First-principles data

Compound & Space group & Case & Functional & Remark & Result \\
\hline
MgTa2Ir3Sb3 & Cc & Sb vacancy, site 4a at 0.24 0.08 0.76 & r2SCAN with HSE06 band edges & further charges may be stable & trap level E$_t$ − E$_v$ (2-/3-) 1.14 eV; trap depth E$_c$ − E$_t$ (2-/3-) 0.38 eV \\
GaInZnO$_4$ & Cmcm, orthorhombic & tin dopant on an indium site ($\mathrm{Sn_{In}}$) & r2SCAN with HSE06 band edges & - & trap level E$_t$ − E$_v$ (+/0) 2.72 eV; trap depth E$_c$ − E$_t$ (+/0) 0.02 eV \\